First-principles data

* MgTe2 (Pnnm): HSE06 calculated minimum direct band gap 1.42 eV, calculated Eg (with SOC) 1.39 eV, calculated min. direct gap (incl. SOC) 1.41 eV
* Zr8NbBi2 (C2/m): r2SCAN magnitude of CQ(Bi) 102 MHz, highest Bi NQR frequency 16.6 MHz
* Sn2TeSe (Pmc21): r²SCAN+rVV10 bulk modulus divided by modulus of rigidity 1.56, longitudinal wave velocity 2.90 km/s, transverse wave speed cT 1.70 km/s, average elastic wave velocity vm 1.89 km/s, Debye temperature 181 K, κ_min 0.36 W/m·K
* Sc3Zr3RuTe2 (P-62m): r2SCAN Vzz(Sc) -1.76 ×10²¹ V/m², electric field gradient asymmetry η at the scandium nucleus 0.03, magnitude of CQ(Sc) 9.39 MHz, highest Sc NQR frequency 2.01 MHz, Vzz(Zr) 4.97 ×10²¹ V/m², electric field gradient asymmetry η at the zirconium nucleus 0.83